[transition-state theory on r2SCAN+rVV10 (no better than guessing on published processes)] bare Ru(0001) versus β-Si3N4(0001) with 6.0 Cl and 6.0 NH per nm², initial uptake of RuO4 with no inhibitor, precursor at 10 Pa (remark: this method missed its lab check on sticking probabilities; first steps on ideal surfaces, not a film's selectivity; this approach missed its lab check on selectivity; uptake on Ru(0001) may be too high; uptake on chlorinated Si3N4 may be too low): log10 of the uptake rate on Ru(0001) over that on chlorinated Si3N4 at 150 °C = 22.4, log10 of the uptake rate on Ru(0001) over that on chlorinated Si3N4 at 250 °C = 18.9